Computed values

Q: What does DFT (LDA) give for the (11-20) surface of SrPbSe2 in R-3m (4.4 Å film)?
A: The calculated band-gap energy is 2.4 eV.